DFT results

[r2SCAN] ilmenite-type zinc metatitanate: lattice thermal conductivity in its best direction at 300 K by the Boltzmann equation in r2SCAN = 6.45 W/(m K)
[HSEsol] ordered Mg0.4Cd0.2Zn0.4Se [Imm2]: net moment = 0.00 μB per atom